- hexagonal DyMgPd (space group P6̄2m): DFT-r2SCAN atomic volume 21.4 Å^3/atom